Q: What does PBEsol give for Y10In3Bi3(10-10) (P-62m, no. 189)?
A: The surface energy σ is 1.1 J/m^2.

Q: What does r2SCAN give for the (11-20) surface of Ba3P2S8 (barium orthothiophosphate) (P-3m1, no. 164)?
A: The surface energy σ is 0.3 J/m^2.

Q: What does r2SCAN give for Sc3Mo4(01-15) (R-3m, no. 166)?
A: The surface energy σ is 1.6 J/m^2.

Task: estimate the r2SCAN result for CaZn2Ge2(112) (I4/mmm, no. 139).
Answer: surface energy σ 0.6 J/m^2

Task: estimate the r2SCAN result for Zr6MnZn5(103) (Immm, no. 71) (spin-unpolarized).
Answer: surface energy σ 2.0 J/m^2

Q: What does r2SCAN give for CuV2Te4(103) (C2/m, no. 12)?
A: The surface energy σ is 0.4 J/m^2.

Q: What does r2SCAN give for Pb2OSe(102) (P4/nmm, no. 129) (remark: perhaps lowered by a distortion)?
A: The surface energy σ is 0.2 J/m^2.

Q: What does r2SCAN give for BaMg5Au3(010) (Cmcm, no. 63)?
A: The surface energy σ is 0.7 J/m^2.

Q: What does PBEsol give for NaIn2Ga(112) (P4/mmm, no. 123)?
A: The surface energy σ is 0.5 J/m^2.

Task: estimate the r2SCAN result for the (101) surface of Fe7Ge (I4/mmm).
Answer: surface energy σ 2.1 J/m^2

Task: estimate the r²SCAN+rVV10 result for In3AsSe3(11-23) (R3m, no. 160).
Answer: surface energy σ 0.3 J/m^2

Task: estimate the r²SCAN+rVV10 result for the (0001) surface of Tl3AsSe3 (thallium arsenic selenide) (R3m, no. 160).
Answer: surface energy σ 0.3 J/m^2